Compound & Space group & Functional & Mean distance between the barium site and the 9 closest atoms [angstrom] \\
\hline
BaSO3 & P21/m & PBEsol & 2.828 \\